Crystal & Symmetry & Case & Method & Remark & Maximum zone-center phonon frequency (no LO-TO splitting) [1/cm] \\
\hline
Hf8Rh2AgAu & I4/mmm & -1% biaxial strain in the (110) plane & PBEsol & without LO-TO splitting & 179 \\
Cu$_2$Ni$_3$Sn$_2$ & R-3m, #166 & - & PBEsol & without LO-TO splitting & 258 \\
Pd$_4$Sb$_4$Zr$_3$ & I-42m, #121 & - & r2SCAN & without LO-TO splitting & 219 \\
H$_6$LuNaRu & F-43m, #216 & - & SevenNet-l3i5+D3(BJ) (machine-learned potential) & without LO-TO splitting & 1927 \\
AuIn$_3$Sb$_2$Te$_2$ & P-4m2, #115 & on the lattice of AgIn3Sb2Te2 & PBEsol & without LO-TO splitting & 175 \\
AlCd$_3$O$_6$Sc & R3m, #160 & at 4 GPa & HSE06 & without LO-TO splitting & 747 \\
YPd5Si & P4/mmm & - & PBEsol & without LO-TO splitting & 344 \\
Al$_2$Au$_2$SSe$_3$ & C2, #5 & - & r2SCAN & without LO-TO splitting & 392 \\